DFT results

With r2SCAN, we obtain for intermetallic Y2Ru3Pd (R-3m) an absorption cross section per particle volume (C_abs/V) for a small sphere immersed in water, 400 to 700 nm of 12 μm²/μm³ and an absorption cross section per particle volume (C_abs/V) for a small sphere immersed in water, 700 to 1350 nm of 2.6 μm²/μm³.
With r2SCAN, we obtain for ordered Mg0.5Zn1.5Cu (Cmcm) an average Mg Bader charge of 1.54 e, an average Cu Bader charge of -0.66 e and an average Zn Bader charge of -0.07 e.
Calculations on C6H8N2 (P21/c) with r2SCAN+rVV10 yield a n(C 2p) per atom summed over filled states of 2.8, an occupied C 2p band centre relative to the VBM of -4.96 eV, a n(H 1s) per atom summed over filled states of 0.7, an occupied H 1s band centre relative to the VBM of -5.07 eV, a n(N 2p) per atom summed over filled states of 3.5 and an occupied N 2p band centre relative to the VBM of -3.55 eV.
Calculations on C12H10CuIN6 (P-1) with r2SCAN+SOC yield a spin-splitting energy ΔE (VB) of 0.00 meV, a valence-band spin-splitting constant of 0.00 eV Å, a conduction-band spin splitting of 0.00 meV and a CB spin-splitting coefficient α of 0.00 eV Å.
Calculations on the calcium tin iodide Ca3SnI8 (R-3m) with r2SCAN+rVV10 yield a mean Ca Bader volume of 14.5 Å³, a mean Sn Bader volume of 25.1 Å³ and a mean I Bader volume of 51.6 Å³.
Measurements on C (diamond, Fd-3m) find a band gap of 5.33 eV (298 K). Calculations on rhombohedral graphite (carbon) with HSE06 yield a calculated band gap of 0.00 eV.
Calculations on W2Cs3OCl10 (I4/mmm) with r2SCAN+U+rVV10 yield a first-neighbor distance r(W–O) of 1.86 Å, a first-neighbor distance r(W–Cl) of 2.39 Å and a first-neighbor distance r(Cs–Cl) of 3.47 Å.
Calculations on the hafnium zirconium phosphide HfZrP (Pnma) with r2SCAN yield an average interband contribution to Im(ε) in the 800–2500 nm range of 31.